Q: What does PBEsol give for Cu2NiPbS4 (I-4, tetragonal)?
A: The electronic density of states near the Fermi level (within about 0.2 eV) is 0.681 states/eV per atom, the isotropic shear modulus μ (Hill approximation) is 14.99 GPa, the Hill-averaged Young's modulus is 42.25 GPa, the C11 is 95.78 GPa, the C12 is 70.30 GPa and the C13 is 72.18 GPa.

Task: estimate the revPBE result for PtAu (P-6m2) (remark: doubtful).
Answer: electronic density of states near the Fermi level (within about 0.2 eV) 0.535 states/eV per atom

Task: estimate the r2SCAN+D3(BJ) result for SnCuO2 (P4mm, tetragonal).
Answer: electronic density of states near the Fermi level (within about 0.2 eV) 0.380 states/eV per atom and average Fermi velocity 3.756 10⁵ m/s

Task: estimate the r2SCAN result for Hf5NbC4 (P-3m1) (remark: doubtful: the k-mesh, or the interpolation on it, may be too coarse).
Answer: electronic density of states near the Fermi level (within about 0.2 eV) 0.315 states/eV per atom

Task: estimate the PBE result for RuNiAl2 (P4/mmm, tetragonal).
Answer: electronic density of states near the Fermi level (within about 0.2 eV) 0.356 states/eV per atom, average Fermi velocity 5.265 10⁵ m/s, isotropic shear modulus μ (Hill approximation) 101.0 GPa, Hill-averaged Young's modulus 254.6 GPa, C11 282.9 GPa and C12 129.2 GPa

Task: estimate the BLYP result for S (Cmmm).
Answer: electronic density of states near the Fermi level (within about 0.2 eV) 0.534 states/eV per atom and average Fermi velocity 13.60 10⁵ m/s

Q: What does PBEsol give for FeMo7 (Im-3m)?
A: The electronic density of states near the Fermi level (within about 0.2 eV) is 0.688 states/eV per atom, the degree of spin polarisation around E_F is 14.38 % and the highest spin moment of any atom is 2.025 Bohr magnetons.

Q: What does PW91 give for Cu2Sb (P4/nmm)?
A: The electronic density of states near the Fermi level (within about 0.2 eV) is 0.319 states/eV per atom.

Q: What does r2SCAN give for ZrCo3B2 (P6/mmm) (+2% uniaxial strain along [11-20], other dimensions held)?
A: The electronic density of states near the Fermi level (within about 0.2 eV) is 0.508 states/eV per atom, the energy difference ΔE with respect to the unstrained lattice is 5.659 meV atom⁻¹ and the uniaxial stress σ (positive in tension) is 8.711 GPa.

Task: estimate the LAK result for FeNiSbI (P3m1, trigonal).
Answer: electronic density of states near the Fermi level (within about 0.2 eV) 0.773 states/eV per atom, average Fermi velocity 3.081 10⁵ m/s, degree of spin polarisation around E_F -34.28 % and highest spin moment of any atom 2.604 Bohr magnetons

Task: estimate the PBEsol result for Hf2Nb2CN3 (Pm, monoclinic) ((001) in-plane biaxial strain of +1.5%, no out-of-plane cell relaxation).
Answer: electronic density of states near the Fermi level (within about 0.2 eV) 0.318 states/eV per atom, energy difference ΔE with respect to the unstrained lattice 10.09 meV atom⁻¹ and mean in-plane stress (negative in compression) 9.636 GPa

Task: estimate the AM05 result for LaZnSn (Ima2).
Answer: electronic density of states near the Fermi level (within about 0.2 eV) 0.550 states/eV per atom

Task: estimate the r2SCAN result for silicon disulfide (P63/mmc, hexagonal).
Answer: electronic density of states near the Fermi level (within about 0.2 eV) 0.089 states/eV per atom

Task: estimate the PBEsol result for hexagonal Ni2In (P63/mmc, hexagonal) (remark: doubtful).
Answer: electronic density of states near the Fermi level (within about 0.2 eV) 0.660 states/eV per atom

Task: estimate the rev-vdW-DF2 result for LiSn2B4 (Amm2, orthorhombic) (fixed LiSn2C4 cell) (remark: doubtful).
Answer: electronic density of states near the Fermi level (within about 0.2 eV) 0.400 states/eV per atom

Task: estimate the SCAN result for LuCo2GeSi (I4mm, tetragonal) (fixed LaCo2GeSi cell).
Answer: electronic density of states near the Fermi level (within about 0.2 eV) 0.495 states/eV per atom

Task: estimate the RPBE+SOC result for ZrHf2C2Si (P3m1, trigonal).
Answer: electronic density of states near the Fermi level (within about 0.2 eV) 0.262 states/eV per atom

Q: What does WC give for a two-dimensional (2D) nanosheet of ordered Zr0.5Ti0.5Te2 (isotropic in-plane strain of +3%) (remark: doubtful)?
A: The electronic density of states near the Fermi level (within about 0.2 eV) is 0.298 states/eV per atom.

Task: estimate the rev-vdW-DF2 result for NbWTaSi6 (Fmm2).
Answer: electronic density of states near the Fermi level (within about 0.2 eV) 0.261 states/eV per atom

Q: What does PBE give for TiCoNiAl (P4mm, tetragonal)?
A: The electronic density of states near the Fermi level (within about 0.2 eV) is 0.786 states/eV per atom, the average Fermi velocity is 2.692 10⁵ m/s, the degree of spin polarisation around E_F is 9.59 %, the highest spin moment of any atom is 0.739 Bohr magnetons, the direction-averaged ω_p is 3.896 eV and the intraband plasma frequency ω_p (E ∥ ab) is 3.995 eV.

Task: estimate the PBEsol result for CdSnP2 (P3m1) (+0.5% uniaxial strain along [11-20]).
Answer: electronic density of states near the Fermi level (within about 0.2 eV) 0.164 states/eV per atom, average Fermi velocity 2.925 10⁵ m/s, energy difference ΔE with respect to the unstrained lattice 0.075 meV atom⁻¹ and uniaxial stress σ (positive in tension) 0.253 GPa

Task: estimate the r2SCAN result for Ge2InSbTe5 (P3m1, trigonal) (+1.6% [1-100] uniaxial strain).
Answer: electronic density of states near the Fermi level (within about 0.2 eV) 0.266 states/eV per atom

Task: estimate the WC result for Ti2NbC2N (I4mm, tetragonal).
Answer: electronic density of states near the Fermi level (within about 0.2 eV) 0.347 states/eV per atom

Task: estimate the PBEsol result for TiNbSi2 (Immm, orthorhombic) (-1.2% [010] uniaxial strain).
Answer: electronic density of states near the Fermi level (within about 0.2 eV) 0.513 states/eV per atom, average Fermi velocity 5.164 10⁵ m/s, energy difference ΔE with respect to the unstrained lattice 1.195 meV atom⁻¹ and uniaxial stress σ (positive in tension) -1.834 GPa

Q: What does PBE+D3(BJ) give for TiTaTe4 (P-3m1, trigonal) (-1.5% [11-20] uniaxial strain)?
A: The electronic density of states near the Fermi level (within about 0.2 eV) is 0.595 states/eV per atom, the energy difference ΔE with respect to the unstrained lattice is 1.787 meV atom⁻¹ and the uniaxial stress σ (positive in tension) is -1.402 GPa.

Q: What does r2SCAN+rVV10 give for NbPtSe4 (P2/m, monoclinic)?
A: The electronic density of states near the Fermi level (within about 0.2 eV) is 0.548 states/eV per atom.

Q: What does PBEsol give for Ta3Al5 (Pmmm, orthorhombic) ((001) biaxial strain, ε = -1%)?
A: The electronic density of states near the Fermi level (within about 0.2 eV) is 0.483 states/eV per atom.

Q: What does LDA give for a two-dimensional (2D) nanosheet of TaSnS3Se?
A: The electronic density of states near the Fermi level (within about 0.2 eV) is 0.390 states/eV per atom.

Q: What does r2SCAN give for MnP-type nickel monosilicide (Pnma, orthorhombic) (applied [100]–[010] shear of +3.38%)?
A: The electronic density of states near the Fermi level (within about 0.2 eV) is 0.274 states/eV per atom.

Q: What does PBE+D3(BJ) give for MoPBr (P-6m2, hexagonal)?
A: The electronic density of states near the Fermi level (within about 0.2 eV) is 0.894 states/eV per atom.

Q: What does PBEsol give for VGe2Sb (R3m, rhombohedral) ((0001) biaxial strain, ε = -0.8%)?
A: The electronic density of states near the Fermi level (within about 0.2 eV) is 0.754 states/eV per atom, the average Fermi velocity is 2.540 10⁵ m/s, the energy difference ΔE with respect to the unstrained lattice is 1.095 meV atom⁻¹ and the mean in-plane stress (negative in compression) is -0.987 GPa.

Q: What does PBE give for cubic Ti3Sb (-1% [110] uniaxial strain)?
A: The electronic density of states near the Fermi level (within about 0.2 eV) is 1.695 states/eV per atom, the energy difference ΔE with respect to the unstrained lattice is 0.197 meV atom⁻¹ and the uniaxial stress σ (positive in tension) is -0.488 GPa.